First-principles data

Ca4RhCuZn2 (P-6m2)
functional: r2SCAN+rVV10
unscreened plasma energy of free electrons: 4.02 eV
least unscreened plasma energy over polarisations: 3.68 eV
lowest plasmon: 8.43 eV
plasmonic quality −ε1/ε2 at 633 nm: 1.1
sunlight absorbed by an opaque piece: 32 %
daylight through a 10 nm film: 47 %